Calculated properties

We ran HSE on an O vacancy with added H and OH near the interface of nitrided SiO2 on the polar faces of 4H-SiC (nitrided SiO$_2$/4H-SiC(0001) Si-face interface 1, 0.9 Å into the amorphous SiO$_2$) (remark: one site in one model) and found that its total spin moment in charge state 0 is 0.00 μB. When thermal ALD of WSi2 on Si-terminated tetragonal WSi2(112) from W(CO)6, then SiH4 (doses: 10 Pa for 2 s then 100 Pa for 10 s, with 5 s purges) is calculated with a mean-field microkinetic model on optB88-vdW//rev-vdW-DF2 (worse than guessing on published processes) (remark: this model missed its lab check; growth from the precursor alone may be false; the model has no sink for the precursor's carbon, so any that stays limits growth; saturation is unsure, as dense layers rebuild the surface; unlimited, CVD-like growth from an endless supply of gas; not yet steady), the net areal density of Si atoms added per cycle at 400 °C is 33 atoms/nm² and the net areal density of W atoms added per cycle at 400 °C is 17 atoms/nm². When a Ga atom (bonded to 5 O; 3.89 Å from the defect) at an O vacancy (charge 0; the missing O was bonded to 1 In and 2 Ga; nearest metals Ga at 1.6 Å, In at 1.7 Å, Ga at 1.9 Å, Ga at 3.0 Å and Ga at 3.4 Å) in amorphous indium gallium oxide with an atomic In:Ga ratio of 1:2 is calculated with r²SCAN (remark: not checked against measurements; a learned potential made the glass; with the core hole its sign may differ), the initial-state Ga 1s core-level binding energy shift relative to the Ga average in the defect-free film is 0.16 eV and the initial-state ΔBE(Ga 1s) vs. the same atom without the defect is 0.37 eV. We ran r2SCAN on HSE06 geometries on niobium on the hafnium site adjacent to an interstitial hydrogen atom in monoclinic HfO$_2$ (charge +1, spin 1/2, about C1 symmetry, nucleus: O with 1 H at 1.91 Å, 1 Nb at 2.05 Å and 2 Hf at 2.08 to 2.14 Å, 2.05 Å from the atom with the most spin) (remark: in a test radical the isotropic part was over 25% off the all-electron value) and found that its isotropic hyperfine parameter a for ¹⁷O is -1.54 MHz and its ¹⁷O dipolar hyperfine coupling T (A∥ = a$_{iso}$ + 2T) is -3.91 MHz. We ran HISS on the H interstitial near the interface between HfO$_2$/SiO$_2$ and Si$_{0.5}$Ge$_{0.5}$(001) strained to Si (1.3 Å into the amorphous SiO2 from interface 1, the upper (001) face of Si0.5Ge0.5 against SiO2, bonded to 1 Si at charge +1, bonded to 1 Si at charge -1, Fermi level at the VBM of Si0.5Ge0.5, against H2 molecules) (remark: one site in one model; its rebonding leaves an atom further out short of a bond; not converged with the cell's size; not checked against measurements) and found that its defect formation energy E$_f$ for q = +1 is 0.89 eV. We ran binary-encounter-Bethe (BEB) theory on G0W0 levels//ωB97X-D3(BJ) on gaseous Co(CO)2(NO)(py) (name: dicarbonyl(nitrosyl)(pyridine)cobalt) (remark: not checked against measurements; spin-contaminated) and found that its electron-impact total ionization cross section (TICS) at 8 eV is 0.118 Å², its electron-impact total ionization cross section (TICS) at 10 eV is 0.797 Å², its electron-impact total ionization cross section (TICS) at 12 eV is 1.78 Å², its electron-impact total ionization cross section (TICS) at 15 eV is 3.63 Å², its electron-impact total ionization cross section (TICS) at 20 eV is 8.39 Å² and its electron-impact total ionization cross section (TICS) at 30 eV is 16.3 Å². When Y on La's site next to interstitial O in hexagonal La2O3 (P-3m1) (charge -1, spin 1/2, about Cs symmetry, nucleus: La with 8 O at 2.37 to 3.21 Å, 2.39 Å from the atom with the most spin, mean of 2 alike) is calculated with PBEsol on HSE06 geometries (remark: this charge is never the stable one; the isotropic part lacks core polarization), the isotropic hyperfine constant a$_{iso}$ of ¹³⁹La is -14.3 MHz and the ¹³⁹La dipolar hyperfine term A$_{dip}$ (A∥ = A$_{iso}$ + 2A_dip) is -0.74 MHz. When a Zn atom (bonded to 4 O; 3.10 Å from the defect) at interstitial H (charge -1; as a hydroxyl; nearest metals Zn at 2.5 Å, Zn at 2.6 Å, In at 2.8 Å, Ga at 2.9 Å and Zn at 3.1 Å) in amorphous InGaZnO$_4$ with a low mass density of 5.24 g cm⁻³ is calculated with HSE06 on r2SCAN geometries (remark: such values missed their lab check; a learned potential made the glass; the structure isn't a minimum in HSE06; metals trap two of the electrons, and in HSE06 such forms are almost never as stable as charge +1), the C_Q (e²qQ/h) of ⁶⁷Zn is 12.6 MHz. We ran r2SCAN with a full core hole on an O atom (neighbours In at 2.05 Å (which has 5 O), In at 2.08 Å (5 O), In at 2.09 Å (5 O)) in amorphous indium zinc oxide with an atomic In:Zn ratio of 5:1 (melt-quench model no. 4, without defects, 1 eV smearing, energy calibration from the experimental ZnO peak position) (remark: such values missed their lab check; a learned potential made the glass) and found that its O K-edge absorption threshold (taken at a cross-section of 0.25 Mb) is 531.53 eV, its intensity-weighted mean energy of the O K-edge absorption (528–548 eV) is 538.21 eV, its energy position of peak 1 of 2 in the O K-edge X-ray absorption near-edge structure is 532.9 eV and its O K-edge absorption peak energy (2nd of 2 peaks) is 535.9 eV. We ran GGA-PBEsol on a periodically ordered alloy containing 1 Se_As per 8 As lattice sites in GaAs (F-43m) (F-43m Ga$_8$As$_7$Se cell, zero net charge, [111] tensile loading, transverse and shear stresses relaxed) and found that its true axial stress σ$_t$ under 13.8% tensile strain is 10.0 GPa, its true axial stress σ$_t$ under 15% tensile strain is 9.92 GPa and its true axial stress σ$_t$ under 17.5% tensile strain is 9.52 GPa. When the reaction Ru(CH3)Cp(CO)2* → Ru(CH2)Cp(CO)2* + H* on Ru(0001) precovered with 10.1 O per nm² (1.59 nm² cell) is calculated with rev-vdW-DF2, the d$_{TS}$(C-H), breaking bond is 1.90 angstrom, the magnitude of the imaginary vibrational wavenumber at the saddle point, slab kept rigid is 569 cm⁻¹, the net Bader charge of the adsorbate at the transition state is 0.08 e and the ZPE correction to E$_a$,fwd is -0.19 eV. When Pt migration by the interstitial mechanism in NiSi2 (Fm-3m) is calculated with RPBE on r2SCAN geometries (remark: not checked against measurements), the migration barrier in all three dimensions is 2.10 eV and the transition-state solution energy of Pt, highest saddle, vs. elemental bulk Pt is 2.84 eV. We ran optB86b-vdW on r2SCAN geometries on Ge migration by the vacancy mechanism in TiB2 (P6/mmm) (on Ti's site, paired with a vacancy of Ti) (remark: not checked against measurements; activation energies built on it missed their lab check) and found that its migration barrier within the (001) plane is 4.74 eV, its upper limit on the migration energy for diffusion in all three dimensions is 8.29 eV and its highest saddle-point energy for solute jumps, relative to the most stable solute–vacancy pair is 4.74 eV. When the W-decorated coherent Rh(111)/Ru(0001) interface (Rh-site substitution 1.1 Å from the interfacial plane, one impurity atom per 0.75 nm², supercell of 1:1 surface unit cells, 0° in-plane rotation, -0.6% and -0.6% strain applied to Ru) is calculated with r²SCAN (remark: not checked against measurements; an idealized interface, with no sites tried inside the Ru), the E$_{seg}$ vs. substitutional solute in bulk Rh (E$_{seg}$ < 0: segregation favored) is 0.34 eV. We ran optB88-vdW//rev-vdW-DF2 on AlI$_3$ adsorbed on Al/Ni-terminated NiAl(110) precovered with 3.0 ethylcyclopentadienyl groups per square nanometre (slab area 1.64 × 10⁻¹⁴ cm² per cell) (remark: the same calculation in rev-vdW-DF2 missed its lab check on clean surfaces; an adsorbed state may be short-lived; it may split as it lands) and found that its chemisorption or physisorption energy (negative if bound) is -1.93 eV. We ran r2SCAN on r2SCAN+rVV10 geometries on an unsupported 6-cation-layer (010) slab cleaved from ferroelectric o-HfO$_2$ (Pca21) (polar axis c, 2×1 cell, bare, doped with 2 La for Hf and 1 O vacancy per 53 Å² cell, dopants in the outermost cation layer at the face with the higher vacuum level before doping) (remark: the same calculation in r2SCAN+rVV10 missed its lab check; includes a lasting rearrangement of the host; includes the doped film's leaving its phase with the dopants in the middle) and found that its La segregation energy with respect to the middle of the slab (negative values favour segregation) is -0.306 eV per La. When O on N's site in Si2N2O (Cmc21) (net spin 0 μB at charge -1 and 1 μB at charge -2, in a metastable form at charge -1) is calculated with DD-r2SCAN (remark: one charge is never the lowest (negative U); such values missed their lab check), the ΔE$_{rel}$ at q = -1, initial geometry q = -2 is 1.94 eV, the Huang–Rhys factor in charge state -1, starting from the geometry of charge state -2 is 57, the effective harmonic phonon energy of the q = -1 potential energy curve in the -1/-2 configuration coordinate diagram is 31 meV, the effective harmonic phonon energy of the q = -2 potential energy curve in the -1/-2 configuration coordinate diagram is 33 meV and the full width at half maximum of the emission band at 0 K for hole capture at charge -2 is 0.55 eV. When CCHCH$_2$CHCCHCO* → CCHCH$_2$CHCCHC* + O* on Pt(111) is calculated with rev-vdW-DF2, the d$_{TS}$(C-O), breaking bond is 1.99 angstrom, the magnitude of the imaginary vibrational wavenumber at the saddle point, slab kept rigid is 373 cm⁻¹, the net Bader charge of the adsorbate at the transition state is -0.86 e and the ZPE correction to E$_a$,fwd is -0.08 eV. When the reaction Co(acac)2* → Co(CH3C(O)CHC(CH2)O)(acac)* + H* on Co/Si-terminated CoSi(100) precovered with 3.8 I per nm² (1.56 nm² cell, acac: acetylacetonate) is calculated with harmonic transition-state theory on RPBE//rev-vdW-DF2 (remark: a pose with a barely broken bond is lower; an adsorbed state may be short-lived; the barrier may be too high, as the path starts above the reactants' lowest state; the search may have missed a lower arrangement of the layer; may be too fast, as any rise to the separated fragments isn't counted; the reactant is unbound in this method, so this means little), the log10 k$_f$(200 °C) in s⁻¹ is -8.9, the log10 k$_f$(300 °C) in s⁻¹ is -5.3 and the log10 k$_f$(400 °C) in s⁻¹ is -2.7. When the reaction SiH3(NiPr2) → SiH3* + NiPr2* (dissociative adsorption) on clean anatase-TiO$_2$(101) (simulation box cross-sectional area: 1.16 nm2) is calculated with r2SCAN+rVV10, the ZPVE correction to ΔE‡ referenced to the adsorbed reactants is -0.03 eV, the ΔZPE (separated reactants → transition state) is -0.01 eV, the vibrational zero-point contribution to the adsorption energy ΔE$_{ads}$ in the pre-reaction complex is 0.02 eV and the ZPE(product) − ZPE(separated reactants) is 0.01 eV. We ran HISS on boron on the silicon site adjacent to antisite silicon on the nitrogen sublattice in beta-Si$_3$N$_4$ (P6$_3$/m) (N site with Si coordination number 3 and average bond distance 1.73 Å, supercell moment 1 μB for charge -1, 0 μB for charge -2, metastable atomic arrangement for charge -2) (remark: one charge is never the lowest (negative U); the same atoms are lower as another defect; such values missed their lab check) and found that its full width at half maximum of the emission band at 0 K for hole capture at charge -2 is 0.60 eV. When the reaction Hf* + F* + Al(CH3)3(g) → Hf(CH3)* + AlF(CH3)2(g) at a top Hf atom (originally bonded to 6 F) on HfF$_4$ (-111) (periodic surface cell, 1.78 nm² in area) is calculated with ωB97M-V//r2SCAN+rVV10 (remark: not checked against measurements), the reaction energy of the ligand's uptake is 0.21 eV. When iron on the aluminum site in AlN (charge -1, spin 2, about Cs symmetry, nucleus: Al with 4 N at 1.84 to 1.91 Å, 3.09 Å from the atom with the most spin) is calculated with DD-PBE0 on HSE06 geometries, the aluminum-27 nuclear quadrupole coupling eQV_zz/h is -4.44 MHz and the spin density integrated over the atom's Voronoi cell is 0.005 electrons. When a surface Ir atom (bonded to H and 9 Ir; 1.2 Å below the adsorbate-free surface's top heavy atom) beside reacted SiH3(NEt2) (split into C4H11NSi (on Ir and O), OH (with O from the slab, with no bond to the surface) and H (on Ir)) on p(2×2)-O/Ir(111) (0.25 ML, fcc hollow) (surface coverage 0.98 nm⁻²) is calculated with RPBE ΔSCF on r2SCAN+rVV10 geometries (remark: its lab check passed, but had no case like this; other products may be lower), the BE(Ir 4f7/2) relative to the Fermi edge with single-line experimental calibration is 60.46 eV and the binding energy offset of the iridium 4f7/2 photoemission peak from the substrate's own peak is -0.35 eV.